Calculated properties

Formula & System & Functional & Remark & Distance of closest approach r_0 at E = 1 eV [Å] & Distance of closest approach r_0 at E = 3 eV [Å] & Distance of closest approach r_0 at E = 10 eV [Å] & Distance of closest approach r_0 at E = 30 eV [Å] & Distance of closest approach r_0 at E = 100 eV [Å] & Distance of closest approach r_0 at E = 300 eV [Å] \\
\hline
isolated system of one neutral scandium atom and one neutral bromine atom & head-on approach along the lowest potential curve found, at the stated c.m. energy & scalar-relativistic PBE0 & not checked against measurements & 1.792 & 1.722 & 1.566 & 1.345 & 1.051 & 0.793 \\